DFT results

With DFT (LDA), we obtain for wurtzite GaSb [P63mc] an elastic constant C44 of 27.29 GPa, a Poisson's ratio (Hill average) of 0.246, a Vickers hardness (empirical estimate) of 5.146 GPa, a longitudinal speed of sound in a polycrystal of 4.203 km/s, a transverse speed of sound in a polycrystal of 2.439 km/s and an elastic Debye temperature of 266.2 K. When GaSb (F-43m) is measured, the Knoop hardness is 450 kgf/mm² (25 g load, orientation-dependent), the longitudinal speed of sound is 4.26 km/s (298 K) and the transverse speed of sound is 2.52 km/s. When GaSb (zincblende, F-43m) is measured, the Poisson's ratio is 0.31 and the Debye temperature is 266 K (300 K).

Calculations on NiVO3F [P21/m] with DFT-r2SCAN yield a largest spin moment on one atom of 1.660 μB.